Computed values

Task: estimate the HSE06 result for Na15CuSi16O16N16 (P1).
Answer: calculated E_gap 4.39 eV

Q: What does HSE06 give for lithium strontium sulfide (Li2SrS2) (Pnma, no. 62)?
A: The calculated E_gap is 3.90 eV.

Q: What does r2SCAN give for nickel indium antimonide (Ni3In2Sb) (P6/mmm, no. 191)?
A: The calculated E_gap is 0.00 eV.

Task: estimate the r2SCAN result for Ti3N2F2 (R-3m, no. 166).
Answer: calculated E_gap 0.00 eV

Task: estimate the HSE06 result for CuGaSiSe4 (I-4, no. 82).
Answer: calculated E_gap 2.66 eV

Q: What does HSE06 give for RuAsTe (P21/c)?
A: The calculated E_gap is 1.66 eV.

Q: What does r2SCANh give for Ag2CdSiTeSe3 (Cm, no. 8)?
A: The calculated E_gap is 1.23 eV.

Q: What does HSEsol give for lithium strontium bromide (Li2SrBr4) (P4122, no. 91)?
A: The calculated E_gap is 5.75 eV.

Task: estimate the r2SCAN result for BeGeSi29N40 (P1).
Answer: calculated E_gap 3.71 eV

Task: estimate the HSE06 result for GdCu8Mg3InSi3Te4Se12 (Pm, no. 6).
Answer: calculated E_gap 1.60 eV

Task: estimate the r2SCAN+rVV10 result for Zn9In14Te6Se24 (C2).
Answer: calculated E_gap 0.93 eV

Task: estimate the r2SCAN result for Nb2Mo2MnBeAlSi (Fmmm, no. 69).
Answer: calculated E_gap 0.00 eV

Task: estimate the r2SCAN+rVV10 result for nickel ruthenium zinc antimonide (NiRu8Zn7Sb8) (Fm-3m, no. 225).
Answer: calculated E_gap 0.00 eV

Q: What does DD-RSH-CAM give for β-Li5AlO4?
A: The calculated E_gap is 9.30 eV.

Task: estimate the HSE06 result for CsAlTa8SiTe8 (P4, no. 75) (remark: without spin-orbit coupling).
Answer: calculated E_gap 0.00 eV

Q: What does HSE06 give for AgPb4V3O12 (P63)?
A: The calculated E_gap is 4.04 eV.